According to HSE06 hybrid DFT, Co on Ti's site in rutile TiO2 (space group P42/mnm) (net spin 4 μB at charge -1 and 3 μB at charge -2) (remark: the spin is unsure; depends on the cell's size) has a ΔQ (-1/-2) of 2.08 amu^½ Å and a largest single-atom relaxation between charge states -1 and -2 of 0.08 angstrom.
According to r²SCAN with HSE06 band edges, the Nb(Al) defect in alpha-AlF3 has a most positive thermodynamically stable charge state of 2 e and a q_min (lowest stable charge state) of -1 e.
At the HSE06 hybrid DFT level, a N(O)-B(Si) pair in sinoite (Si2N2O) (charge -1, spin 1/2, about C1 symmetry, nucleus: N with 1 B at 1.60 Å and 2 Si at 1.71 Å, 2.52 Å from the atom with the most spin) shows an a_iso(¹⁴N) of 5.55 MHz, a nitrogen-14 anisotropic hyperfine parameter (A∥ − a)/2 of 2.13 MHz, a ¹⁴N nuclear quadrupole coupling constant of -2.35 MHz, a η_EFG of 0.30, an atomic spin population (Voronoi partitioning) of 0.035 electrons and a site-projected net spin of s character (PAW sphere) of 0.002 electrons.
According to HSE06-D3(BJ) on r²SCAN+rVV10 geometries, a bilayer of HfSSe (S-Hf-Se from the bottom) on GaSe in AbbA AbC stacking (stacking listed bottom to top, anions in uppercase, layers strained to a common in-plane lattice constant) (remark: not checked against measurements) has an electrostatic potential of the top vacuum region relative to the bottom one of -116.6 mV.
According to one-shot HSE06 on r²SCAN+rVV10 orbitals and geometries, a free-standing (101) slab of tetragonal (P42/nmc) Hf0.5Zr0.5O2 with 6 cation layers (hkl for a, b, c = 3.6, 3.6, 5.2 Å, Hf and Zr on alternating planes, no adsorbates, 1 Zn_Hf and 1 V_O in each 45 Å² surface cell, dopants in cation layer 1) (remark: not checked against measurements; the doped film is only metastable; the k-mesh can miss a band edge) has a vacuum level on the side nearer the dopants minus the valence band edge energy of 7.39 eV, an ionization energy at the surface far from the dopants of 7.47 eV, an E_EA at the dopant-side face of 2.46 eV, an electron affinity E_ea of the film face away from the dopants of 2.54 eV and a calculated E_gap (counting any surface states) of 4.93 eV.
At the HSE06 hybrid DFT level, Hf on In's site next to Zn on Ga's site in InGaZnO4 (space group P2/m) (Ga and Zn ordered in rows, charge +1, spin 1/2, on the In site with 6 O at a mean 2.19 Å, about Cs symmetry, nucleus: Zn with 5 O at 1.96 to 2.20 Å, 2.05 Å from the atom with the most spin, mean of 2 alike) (remark: the isotropic part lacks core polarization) shows a principal component of A(⁶⁷Zn) with the smallest absolute value of -10.8 MHz, a middle ⁶⁷Zn A-tensor principal value (ordered by magnitude) of -11.3 MHz and a zinc-67 hyperfine interaction along the principal axis of strongest coupling of -12.6 MHz.
At the HSE06 hybrid DFT level, Mg on Hf's site next to W on Hf's site in HfZrO4 (space group Pc) (polar orthorhombic phase, Hf and Zr in alternate (001) planes, charge -2, spin 1, about C1 symmetry, nucleus: W with 7 O at 2.02 to 2.29 Å, part of the defect and with the most spin) (remark: transition-metal guests' couplings missed their lab check; much of the isotropic part may be the PAW potential's error; the PAW potential made test molecules' isotropic parts too large; the orbital term is left out, and may be large; the isotropic part lacks core polarization; in a test radical the isotropic part was over 25% off the all-electron value) shows a principal ¹⁸³W hyperfine coupling constant (smallest in magnitude) of -163 MHz, a principal ¹⁸³W hyperfine coupling constant (second largest in magnitude) of -190 MHz and a ¹⁸³W hyperfine coupling A_zz (principal component with the largest absolute value) of -194 MHz.
At the BEEF-vdW on rev-vdW-DF2 geometries level, an ordered monolayer of C6H6O (R-OH → RO* + ½ H2, R = phenyl) on Ag(111) (clean surface) (4.63 molecules per square nanometre, with 2 in the computational cell) (remark: this kind of calculation missed its lab check; such changes were mostly too negative) shows a work-function modification Δϕ due to the coating of 0.08 eV.
According to DFT (PBEsol), a homoepitaxial Ru adatom at the A step of Ru(0001) (square microfacet, Ni in every third edge site) (remark: the same calculation in r2SCAN+rVV10 missed its lab check on barriers; a lower route may have been missed; functionals disagree on its spin; the added element's arrangement is assumed) has an interlayer diffusion barrier by the exchange (push-out) mechanism, from the upper step edge of 0.603 eV.
According to B2GP-PLYP-D3(BJ)//ωB97X-D3(BJ), the gas-phase dissociative ionization e⁻ + WHEt5 → WHEt4 + C2H5⁺ + 2 e⁻ (remark: not checked against measurements) has a thermodynamic threshold energy at 0 K of 9.72 eV.
According to r²SCAN molecular dynamics, the recoil ejection of H from the surface of initially bare Ge(100), with buckled dimers (p(2×2)), then modified (added HF: 0.8 per nm²) (kick along the outward normal to the H atom, which has 1 H-Ge bond to the surface and lies 0.14 Å below the highest atom, 1.28 nm² cell at 0 K, one trajectory after a recoil of 3.259 eV) has a potential energy gained by the system at time 2.29 fs of 1.04 eV, a potential energy gained by the system at time 5.35 fs of 2.29 eV, a potential energy gained by the system at time 9.99 fs of 2.79 eV and a potential energy gained by the system at time 16.61 fs of 3.00 eV.
According to r²SCAN on HSE06 geometries, a F(O)-B(Mg) pair in MgO (charge -1, spin 1/2, about Cs symmetry, nucleus: B with 1 O at 1.41 Å and 3 Mg at 2.25 to 2.50 Å, part of the defect and with the most spin) (remark: in a test radical the isotropic part was over 25% off the all-electron value) has an isotropic ¹¹B hyperfine coupling constant of 274 MHz and an axial part b of the boron-11 hyperfine tensor (where A∥ = a + 2b) of 44.3 MHz.
At the rev-vdW-DF2 level, gaseous Zn2(C6H19N4Si)2(hmds)2 (C6H19N4Si has SMILES CN(C)[Si]([NH-])(N(C)C)N(C)C) (from the crystal with space group P21/c, 2 formula units per primitive cell) shows a permanent dipole moment of 0.08 D and an average length of the Zn–N bonds of 1.994 angstrom.
According to ωB97X-D3(BJ), the transition state of the gas-phase protolysis NbH3Cp2 + CH3OH → NbH3(CH3O)Cp + CpH (reaction path with spin multiplicity 1) has a H-C distance (forming bond) of 1.33 angstrom and a Mayer's bond order for the nascent hydrogen-carbon bond of 0.55.
According to ωB97M-V with measured sublimation enthalpies and rev-vdW-DF2's formation energy of the solid, the reaction 5 Ti(CH3)2Cp2(g) + 3/2 Si3H8(g) → Ti5Si3(s) + 10 CpH(g) + 5 C2H4(g) + 3 H2(g) + 3/2 SiH4(g) (remark: this method missed its lab check) has a ΔH_rxn(298 K) of 4.35 eV.
At the optB88-vdW//rev-vdW-DF2 level, the dissociation of adsorbed HCOOH into adsorbed COOH and H on CH2CHCH2-precovered Ir(111) (2.9 CH2CHCH2 per nm²) (cell cross-section 1.03 nm^2) (remark: the same calculation in rev-vdW-DF2 missed its lab check on clean surfaces' barriers; any barrier to entering the layer is left out) shows an E_TS relative to the gas-phase reactant of 0.10 eV.
At the ωB97M-V//ωB97X-D3(BJ) level, the reaction Sn(CH3)4(g) + Si2H6(g) → Sn(SiH3)(CH3)3(g) + SiH3CH3(g) (remark: not checked against measurements) shows a ΔH_rxn at 298 K of -39.4 kJ mol⁻¹, a Gibbs free energy of reaction at 100 °C and 1 bar of -43.2 kJ mol⁻¹, a Gibbs free energy of reaction at 200 °C and 1 bar of -43.8 kJ mol⁻¹, a Gibbs free energy of reaction at 300 °C and 1 bar of -44.2 kJ mol⁻¹ and a Gibbs free energy of reaction at 400 °C and 1 bar of -44.6 kJ mol⁻¹.
According to DD-PBE0 on HSE06 geometries, Ga on Zr's site next to Nb on Zr's site in monoclinic ZrO2 (space group P21/c) (charge +1, spin 1/2, about C1 symmetry, nucleus: Ga with 6 O at 1.91 to 2.15 Å, part of the defect, 2.15 Å from the atom with the most spin) (remark: a lower, rearranged state exists; the isotropic part lacks core polarization) has an isotropic hf interaction constant a of ⁶⁹Ga of -43.5 MHz and a b(⁶⁹Ga) (axial hf term, A∥ = a + 2b) of -0.72 MHz.
According to rev-vdW-DF2, the band of the Ge-H stretch of GeH3 bonded to Si (the higher in wavenumber of 2 such; one mode per cell) at the reacting site after the step GeH4(g) → GeH3* + H* (at the two atoms of one dimer (bare Si and bare Sn)) on clean 2×1-reconstructed Si(001) surface (supercell cross-section 2.4 nm²) (remark: the product may have lower forms) has a harmonic frequency of 2058 cm^-1.
At the LC-ωPBE-D3(BJ)/SMD//B3LYP-D4 with no outer waters level, the aqueous conversion of [Cd(C3H3O4)(H2O)5]⁺ (octahedral, singlet, ligand bound by 1 carboxyl O, protonated at carboxyl O) to [Cd(C3H3O4)(H2O)6]⁺ (pentagonal bipyramidal, singlet, ligand bound by 1 carboxyl O, protonated at carboxyl O) (balanced by liquid water; ligand, in any protonation state: malonate) (remark: not checked against measurements) shows a ΔG°(25 °C) of 27.7 kJ mol⁻¹.
According to DD-PBE0 on HSE06 geometries, Li on Ga's site next to Mn on Ga's site in wurtzite GaN (space group P63mc) (charge -2, spin 2, about Cs symmetry, nucleus: Ga with 4 N at 1.89 to 1.97 Å, 3.13 Å from the atom with the most spin, mean of 2 alike) has a C_Q(⁶⁹Ga) of -21.3 MHz and an atomic spin population (Voronoi partitioning) of 0.007 electrons.
At the r²SCAN+rVV10 level, diamond(100)-(2×1), with one H on each dimer atom, after replacing 4.0 H per nm² by Br (1.01 nm² cell) (remark: this method missed its lab check on level shifts) shows a highest occupied energy level in the top half of the slab with respect to vacuum of -5.90 eV and an E_LUMO − E_vac for the upper half of the slab of -1.67 eV.
At the r2SCAN meta-GGA level, the Cr(i) defect in ordered Ga0.875Al0.125As (space group F-43m, No. 216) (atomically ordered alloy) shows a nearest-neighbour Cr–As distance, charge state +1 of 2.53 angstrom.
According to r²SCAN+rVV10, Ca-substituted wurtzite ZnS (33.3% cation-site substitution) (cell and ions relaxed to zero stress, single Zn32Ca16S48 SQS cell) has a volume per cation of 43.94 Å3, an axial ratio of 1.554 and a mean wurtzite internal parameter u of 0.3920.
At the r²SCAN on r²SCAN+rVV10 geometries level, the adsorbed product of the step O-H* + Zr(NMe2)4 → O-Zr(NMe2)3* + HNMe2 on chlorinated α-phase Al2O3(0001) bearing 5.1 terminal chlorine (Cl) and 5.1 bridging OH groups per nm² (adsorbed at an areal density of 0.73/nm²) (remark: the product may have lower forms) shows a vacuum-level shift upon adsorption (vs. the adsorbate-free surface) of -1.86 eV.
According to r2SCAN meta-GGA, a gallium dangling bond bonded to three N with Mg substituted for the gallium atom, near the interface of Si3N4 on the polar faces of Al0.25Ga0.75N (in Al0.25Ga0.75N, 0.6 Å from the metal-polar Al0.25Ga0.75N(0001)/Si3N4 interface (no. 1)) (remark: one site in one model; one charge is only metastable; the same calculation in HSE06 missed its lab check) has a Fermi level position above the Al0.25Ga0.75N VBM where the stable charge state changes between 0 and -1 of 2.98 eV.
According to RPBE on r²SCAN geometries, Ta-site Ge in amorphous Cu50Ta50 (mean of the per-site values) (remark: the same calculation in r2SCAN missed its lab check; a learned potential made the glass; only 1 site gave a value; sites were chosen for an easy hop of the host's atom) has an activation energy of the vacancy hop relative to that of Ta itself (difference in barriers minus vacancy binding) of -0.19 eV.
At the HSE06 on r²SCAN geometries level, an In atom (bonded to 5 O; 2.57 Å from the defect) at interstitial H (charge +1; as a hydroxyl; nearest metals In at 2.5 Å, In at 2.6 Å, Zn at 2.7 Å, In at 2.8 Å and Zn at 2.9 Å) in indium zinc oxide (amorphous, 2 In per 1 Zn) (remark: such values missed their lab check, which had only other elements; a learned potential made the glass) shows a ¹¹⁵In nuclear quadrupole coupling constant (C_Q) of 170 MHz.
According to TASK, an O vacancy with added H near the interface of amorphous HfO2 on amorphous SiO2 (2.7 Å into the amorphous HfO2 from interface 1) (remark: one site in one model; shallow levels aren't counted; the passivant doesn't stay bonded at the defect; a nearby site is lower; a lower state of another sort isn't counted; includes a wider rearrangement of the stack) has a stable charge state at the a-HfO2 VBM of 3 e and a most stable charge state when E_F lies at the CBM of a-HfO2 of -1 e.
At the HSE06 on r²SCAN geometries level, an O atom (neighbours Zn at 1.89 Å (which has 4 O), Zn at 1.94 Å (3 O), In at 2.08 Å (5 O); 2.73 Å from the defect) at an O vacancy with one H 3.0 Å away (charge -1; as H on metal; the missing O was bonded to 1 In and 3 Zn; the metals nearest to the vacant site are Zn at 1.4 Å, Zn at 1.5 Å, In at 2.1 Å, Zn at 2.5 Å and Zn at 3.2 Å) in amorphous In-Zn oxide (In:Zn = 1:3) (remark: such values missed their lab check; a learned potential made the glass; it may ionize in a larger cell; metals trap two of the electrons, and in HSE06 such forms are almost never as stable as charge +1) shows a ¹⁷O quadrupolar coupling constant C_Q of 4.71 MHz and a quadrupolar asymmetry of 0.53.
At the r2SCAN meta-GGA level, Ga solute in Al (space group Fm-3m, No. 225) (remark: this method missed its lab check on differences between solutes) shows an activation energy for vacancy-mediated diffusion at equilibrium, referenced to the most stable site of 1.42 eV.
At the RPBE//rev-vdW-DF2 level, SiH2Cl2* dissociation to SiH2Cl* + Cl* over Si-precovered, Si-terminated NbSi2(10-12) (13.7 adatoms/nm²) (cell cross-section 1.53 nm^2) (remark: the surface itself rearranges; the layer has a lower arrangement that the search missed) shows a reverse activation energy relative to the separately adsorbed products of 1.93 eV.